DFT results

r2SCAN run on LiLaNi (Pnma) finished: E_f = -0.11 eV atom⁻¹
r2SCAN run on Li2CaSiSe4 (310) (I-42m) finished: surface energy per unit area = 0.44 J m-2
r2SCAN run on TiV2C3 (10-1) (C2/m) finished: surface energy per unit area = 1.48 J m-2
the RPA on formation and cohesion (on r2SCAN's orbitals) run on Cd2TeSe (P-4m2) finished: E_coh (RPA) = 2.27 eV atom⁻¹, formation energy in the random phase approximation = -0.61 eV atom⁻¹
AFQMC on cohesion (against r2SCAN) run on Ca3MgO4 (Cmmm) finished: ΔE_coh (AFQMC − DFT) = -0.13 eV atom⁻¹
GW (G0W0 from HSE06) run on GaAlSb2 (R3m) finished: calculated energy gap = 1.30 eV
r2SCAN run on Sr2Pt3O8 (R-3m), no spin finished: E_f = -1.49 eV atom⁻¹
r2SCAN+rVV10 run on Y4BiTe3 (001) (I4/mmm) finished: surface energy per unit area = 0.56 J m-2
r2SCAN+U run on Magnéli phase V5O9 finished: maximum local magnetic moment = 1.42 μB, magnetisation μ0M = 0.58 T, spin polarization ratio at the Fermi energy (absolute value) = 100 %, ferromagnetic stabilization energy relative to the lowest competing magnetic order = 10 meV per magnetic atom
r2SCAN run on Sc2RuAu (331) (Fm-3m) finished: surface energy per unit area = 1.56 J m-2
r2SCAN run on Rb2ZnH4 (Pnma) finished: rigidity modulus = 11 GPa, Young modulus = 28 GPa
r2SCAN run on Li3RhAl4 (I4/mmm) finished: rigidity modulus = 59 GPa, Young modulus = 142 GPa
r2SCAN+U run on orthorhombic YFeO3 (Pnma) finished: weak ferromagnetic magnetization μ_0M = 9.7 mT
r2SCAN run on TlAlO2 (Fd-3m) finished: magnetic moment per atom = 0.00 μ_B/atom
r2SCAN run on Rh3AuZn4 (Pmmm) finished: density = 11.56 g cm⁻³, decomposition energy ΔEd (compound minus competing phases) = 7 meV per atom, atomisation energy per atom = 3.64 eV atom⁻¹, density of states at the Fermi energy = 0.29 per eV per atom
r2SCAN+rVV10 run on 2H-SnS2 (0001) (P-3m1) finished: surface energy per unit area = 0.14 J m-2
r2SCAN+DMFT at 600 K with a fixed double counting run on Fe8Al (I4/mmm) finished: percentage of magnetic-ion-derived states at the poorer edge of the DMFT gap Eg, reported as 0 if Eg is zero or set by a wide band = 0.00 %, DMFT lasting moment m averaged over the Fe sites = 1.64 μB
r2SCAN+rVV10 run on K3TaTe4 (110) (I-43m) finished: surface energy per unit area = 0.28 J m-2
r2SCAN run on MgNi2Si2 (103) (I4/mmm), non-spin-polarized finished: surface energy per unit area = 1.26 J m-2
AFQMC on cohesion (with the RPA's size correction) run on Cs2SiI6 (Fm-3m) finished: AFQMC cohesive energy = 2.652 eV atom⁻¹, fraction of the cohesive energy due to electron correlation = 48 %
r2SCAN+rVV10 run on AgBiSBr2 (Cmcm) finished: K0 = 44 GPa
r2SCAN run on Y2Co2Al (Immm) finished: V/N = 19.1 Å^3/atom
r2SCAN run on SrCaB5O9Cl·H2O (P1) finished: K0 = 85 GPa
r2SCAN+rVV10 run on RbInTe2 (R-3m) finished: E_f = -0.77 eV atom⁻¹